When a complex of Hf at the Al position and N at the O position in rhombohedral LaAlO3 (R-3c) is calculated with DFT (r2SCAN) (remark: Hf_Al–N_O(+4) has rearranged away from the named sites; Hf_Al–N_O(+4) may not be converged), the metastable (4+/3+) thermodynamic transition level above the valence band edge is 0.14 eV.
When a complex of Ba at the Hf position and C at the O position in monoclinic HfO2 (P21/c) is calculated with DFT (r2SCAN) (remark: the host may rearrange around Ba_Hf–C_O(+4); Ba_Hf–C_O(+4) may not be converged), the metastable (5+/4+) thermodynamic transition level above the valence band edge is -0.56 eV and the metastable (4+/3+) thermodynamic transition level above the valence band edge is 2.26 eV.